Crystal, Space group, System, Functional, Remark, Result, observed
vanadium dioxide (VO2), I41/amd, -, DFT-PBEsol, -, total magnetic moment per atom 0.33 μ_B/atom, -
ScSbTe3, -, sheet, DFT-PBE, -, CBM depth below vacuum 4.34 eV, -
CrPC, R-3m, at 3 GPa, r2SCAN+rVV10, -, computed E_gap 0.00 eV, -
magnesium orthotitanate (Mg2TiO4), P4122, -4.5% (001) biaxial strain, DFT (LDA), -, strain energy E_s 30.15 meV atom⁻¹; mean in-plane stress σ_∥ (positive = tensile) -10.75 GPa, -
KTaO3, Pm-3m, -, DFT (r2SCAN), -, average electron effective mass 0.42 m₀, "electron mass 0.8 m_e (perovskite, density-of-states, Seebeck coefficient)"
InGa2SbBi2, P3m1, +0.75% (0001) biaxial strain, PET-OMAD-S (machine-learned potential), -, strain energy E_s 0.905 meV atom⁻¹; mean in-plane stress σ_∥ (positive = tensile) 0.587 GPa, -
PdCoSi4, P4/mmm, "under biaxial strain of +2.25% in the (001) plane, other dimensions fixed", PET-OMAD-S (machine-learned potential), without LO-TO splitting, maximum zone-center phonon frequency (no LO-TO splitting) 361 1/cm, -
Lu2InGaO6, P-6m2, -, HSEsol, -, computed smallest direct gap 4.061 eV, -